Computed values

Q: What does r2SCAN meta-GGA give for an O atom (bonded to 2 Ga and 1 Zn; 3.91 Å from the defect) at interstitial H (charge -1; as H on metal; nearest metals In at 1.9 Å, In at 2.0 Å, Zn at 3.3 Å, Zn at 3.3 Å and Ga at 3.3 Å) in a-InGaZnO4 (remark: such values missed their lab check; a learned potential made the glass; usually not the lowest form at this charge)?
A: The quadrupole coupling C_Q of ¹⁷O is 5.65 MHz and the field-gradient asymmetry η is 0.53.